Crystal	Space group	Functional	Modulus of rigidity [GPa]	Tensile modulus [GPa]
BiInSnGeTe6	#146	r2SCAN+rVV10	14	34
Zr4Tc	I4/m	r2SCAN meta-GGA	48	126
LiRuAlSi	#216	r2SCAN meta-GGA	39.8	110
Ga4GeS4	#82	r2SCAN+rVV10	32	78
Li4Ag2PoTe2	#164	r2SCAN+D4	16	42
Y8CoAl7W8O48	#1	r2SCAN+rVV10	112	283
Pb2Dy2O7	#227	r2SCAN meta-GGA	81	207
PdBi3	#204	r2SCAN+rVV10	21	58
Rh2B	#194	r2SCAN meta-GGA	89	240
Fe2Co3NiAlSi	R3m	r2SCAN meta-GGA	96	247
CaPbSnSe3	#156	r2SCAN+rVV10	31	79
RbTlCdS3	#9	r2SCAN+rVV10	11	31
Li2HfWN4	#31	r2SCAN meta-GGA	50.7	131
BiIn2S4	#126	r2SCAN meta-GGA	13	33
CdSb2	#14	r2SCAN+rVV10	15	41
molybdenum(V) oxide (Mo2O5)	#15	r2SCAN+U	68	173
NbGaSi	#141	r2SCAN+D4	118	285
AgCuO2	#194	r2SCAN+U	40	111
Mg5HfO4(BO3)2	P2/m	r2SCAN meta-GGA	88	220
Sc3TiB8	#65	r2SCAN meta-GGA	177	408
TlNbI2Br4	P1	r2SCAN+rVV10	4.1	11.1
Sr2AuSb	#225	r2SCAN meta-GGA	24	60
In4Bi3Sb	#225	r2SCAN+rVV10	10	25
CuZn10Mn13Te24	C222	r2SCAN+rVV10	15	40